r2SCAN-L predicts that the (100) surface of Mg2CdZn2Se5 in I-4m2 (8.2 Å film) has an electron affinity of 3.7 eV.
HSE06 predicts that a (11-20)-oriented surface of rhombohedral AuBa2N in R3m, #160 (4.0 Å film) has an electron affinity of 1.5 eV.
WC gives a (001)-oriented surface of tetragonal MoAl2O6 in P42/mnm, #136 (8.6 Å film) an electron affinity of 3.6 eV.
PBEsol predicts that a (11-20)-oriented surface of rhombohedral CuAgF6 in R-3, #148 (7.9 Å film) has an electron affinity of 8.8 eV.
rVV10 gives a 2D form of monoclinic PbGe2Br6 in C2/m, #12 (1 layer) an electron affinity of 4.5 eV.
HSE06 gives a (110)-oriented surface of cubic RhRb3H6 in Fm-3m, #225 (6.1 Å film) an electron affinity of 1.1 eV.
HSE06 gives a (110)-oriented surface of orthorhombic HgCu2SiSe2Te2 in Fmm2, #42 (5.9 Å film) (remark: doubtful: this k-mesh is coarse for a metal) an electron affinity of 5.0 eV.
TASK gives a (010)-oriented surface of monoclinic CuBaSbSe3 in P21/m, #11 (8.2 Å film) an electron affinity of 2.3 eV.
r²SCAN predicts that the (11-20) surface of LaAgSeTe in R-3m (9.5 Å film) has an electron affinity of 2.9 eV.
HSE06 gives a (100)-oriented surface of tetragonal Al3AsSb2 in I-4m2, #119 (4.3 Å film) an electron affinity of 3.5 eV.
PBEsol gives a (010)-oriented surface of orthorhombic Ti2N2O in Cmc21, #36 (9.0 Å film) an electron affinity of 2.6 eV.
LDA gives a sheet of RhGaSe3 an electron affinity of 5.0 eV.
HLE16 predicts that a sheet of plumboselite (Pb3SeO5) in Cmc21 (1 layer) has an electron affinity of 2.7 eV.
BEEF-vdW gives a 2D form of orthorhombic VOF2 in Imm2, #44 (1 layer) an electron affinity of 6.1 eV.
LDA gives the (11-20) surface of Ba4SSe3 in R-3m (11.5 Å film) an electron affinity of 2.0 eV.
r2SCAN+D4 gives a (010)-oriented surface of monoclinic K4RbF5 in C2/m, #12 (7.6 Å film) an electron affinity of 0.4 eV.